Calculations on Sc2Fe3Si in P63/mmc with PBEsol+DMFT yield a largest screened d-shell local moment in the paramagnetic phase of 1.132 μ_B and a maximum instantaneous local moment of a d shell of 2.057 μ_B.
Calculations on a neutral cobalt vacancy (6-fold site) in NbCo5 in #216 (24-atom cell) with PBEsol+DMFT yield a largest screened d-shell local moment in the paramagnetic phase of 1.334 μ_B and a maximum instantaneous local moment of a d shell of 1.760 μ_B.
With PBEsol+DMFT, we obtain for the (001) surface of CrAl2 in I41/amd (17.3 Å film) a largest screened d-shell local moment in the paramagnetic phase of 3.686 μ_B and a maximum instantaneous local moment of a d shell of 3.873 μ_B.
Calculations on IrCo2Ni2Al5 in #99 with PBEsol+DMFT yield a largest screened d-shell local moment in the paramagnetic phase of 0.338 μ_B, a maximum instantaneous local moment of a d shell of 1.337 μ_B and a mass enhancement m*/m of 1.457.